Calculated properties

1. CsAsS2 (C2/c): r2SCAN+rVV10 mean Bader charge (Cs) 0.83 e, mean Bader charge (As) 0.83 e, mean Bader charge (S) -0.83 e
2. Pd3Pt4Cu2 (C2/m): r2SCAN states at the Fermi level 1.24 per eV per atom